Q: What does HSE06 on r²SCAN geometries give for Cd on B's site at the B core of the 30° Shockley partial in BAs [F-43m] (Burgers vector 1/6⟨112⟩, line along ⟨110⟩, glide plane (111), core structure: glide set, with its core atoms paired along the line, one defect per 13.5 Å of line) (remark: not checked against measurements)?
A: The ground-state charge of the core-segregated defect with E_F at the middle of the band gap is -1 e, the stable q (bulk site, E_F − E_V = E_g/2) is -1 e and the bulk defect level (0/-1) above E_v is 0.25 eV.